Calculated properties

cubic Rb2AcNpO6 [Fm-3m]
functional: r2SCAN meta-GGA
nearest neighbours (Np–O): 2.02 Å
nearest neighbours (Ac–O): 2.47 Å
nearest neighbours (Rb–O): 3.19 Å

LaScPt2Sn2 [P-3m1]
functional: r2SCAN meta-GGA
nearest neighbours (Pt–Sn): 2.66 Å
nearest neighbours (Sc–Pt): 3.00 Å
nearest neighbours (La–Sn): 3.41 Å

orthorhombic BaCa2Pt2 [Cmc2_1]
functional: r2SCAN meta-GGA
nearest neighbours (Pt–Pt): 2.81 Å
nearest neighbours (Ca–Pt): 2.87 Å
nearest neighbours (Ba–Pt): 3.49 Å

Ca2Ir4ZnGe3 [P-4m2]
functional: r2SCAN meta-GGA
nearest neighbours (Ir–Ge): 2.43 Å
nearest neighbours (Ir–Zn): 2.50 Å
nearest neighbours (Ca–Ir): 3.18 Å